When N on O's site near the interface of amorphous SiO2 on amorphous InGaZnO4 (model 2) (1.5 Å into the amorphous InGaZnO4 from interface 1) is calculated with r2SCAN (remark: one site in one model; a metastable level in HSE06; the glass itself may hold the carrier; a nearby site is lower; a lower state of another sort isn't counted; includes a wider rearrangement of the stack; an unsure charge correction; the same calculation in HSE06 missed its lab check), the (+3/+2) charge transition level above the a-InGaZnO4 VBM is 0.20 eV.
We ran HISS on O vacancy with added N near the amorphous Al2O3/amorphous InGaZnO4 interface (1.2 Å from interface 1 on the amorphous Al2O3 side) (remark: one site in one model; the passivant doesn't stay bonded at the defect; includes a wider rearrangement of the stack; an unsure charge correction; the same calculation in HSE06 missed its lab check) and found that its (+5/+3) charge transition level above the a-InGaZnO4 VBM is 1.58 eV.